[HSE06] Ga vacancy point defect near the junction of GaN(0001) and Al0.5Ga0.5N lattice-coherent with it in the plane, 3.6 Å into the GaN from interface 1, the Ga face, (0001), of GaN against Al0.5Ga0.5N, at a site bonded to 4 N (remark: one site in one model; this method missed its lab check): isotropic N-14 hyperfine coupling of the atom with the most spin (charge state -2) = 38.2 MHz
[HSE06] V_O–NH complex near the a-SiO2/β-Ga2O3(-201) interface, 1.0 Å into the β-Ga2O3 from interface 1 (remark: one site in one model; the passivant doesn't stay bonded at the defect; this method missed its lab check): isotropic N-14 hyperfine coupling of the atom with the most spin (charge state +5) = 42.1 MHz
[HSE06] N interstitial defect near the interface between SiO2 and the underlying Si3N4, 1.7 Å into the amorphous SiO2 from interface 1, bonded to 3 Si at charge +1, bonded to 2 Si at charge -3 (remark: one site in one model; the defect moves or rebonds away from this site; its depth differs with its charge; this method missed its lab check): isotropic N-14 hyperfine coupling of the atom with the most spin (charge state -2) = 22.6 MHz
[HSE06] N-on-O substitutional defect near the amorphous Al2O3/amorphous InGaZn4O7 heterointerface, 0.3 Å into the amorphous Al2O3 from interface 1, at a site bonded to 1 Al + 1 Ga + 2 Zn (remark: one site in one model; this method missed its lab check): isotropic N-14 hyperfine coupling of the atom with the most spin (charge state +3) = 19.4 MHz
[HSE06] an O vacancy with 2 N in place of 2 O beside it near the interface of orthorhombic Hf0.5Zr0.5O2(100) on amorphous SiO2, 0.3 Å into the orthorhombic Hf0.5Zr0.5O2 from interface 1 (remark: one site in one model; this method missed its lab check): isotropic N-14 hyperfine coupling of the atom with the most spin (charge state +3) = 41.6 MHz
[HSE06] O_i near the SiO2/Al0.25Ga0.75N interface, both polar faces of Al0.25Ga0.75N, 5.1 Å into the Al0.25Ga0.75N from interface 2, the N face, (000-1), of Al0.25Ga0.75N against SiO2, bonded to 2 Al + 2 Ga at charge +2, bonded to 3 Al at charge -2 (remark: one site in one model; the defect moves or rebonds away from this site; this method missed its lab check): isotropic N-14 hyperfine coupling of the atom with the most spin (charge state +1) = 21.9 MHz
[HSE06] N replacing O, with added H, close to the interface of the a-SiO2/a-InGaZnO4 heterostructure, model no. 2, 1.5 Å into the amorphous InGaZnO4 from interface 1 (remark: one site in one model; the passivant doesn't stay bonded at the defect; this method missed its lab check): isotropic N-14 hyperfine coupling of the atom with the most spin (charge state +5) = 45.1 MHz
[HSE06] Ga vacancy point defect near the junction of GaN(0001) and Al0.25Ga0.75N lattice-coherent with it in the plane, 6.1 Å into the Al0.25Ga0.75N from interface 2, the N face, (000-1), of GaN against Al0.25Ga0.75N, at a site bonded to 4 N (remark: one site in one model; the defect moves or rebonds away from this site; this method missed its lab check): isotropic N-14 hyperfine coupling of the atom with the most spin (charge state +2) = 54.1 MHz